{"compound": "antiparallel bilayer of CdI2-type ZnI2 sliding from AbC AcB to AbC BaC stacking", "system": "anion positions in capital letters, lowest atomic plane first", "method": "DFT (LDA)", "remark": "not checked against measurements", "monolayer 2D elastic constant C11 [N/m]": 42.5, "monolayer 2D elastic constant C12 [N/m]": 14.8}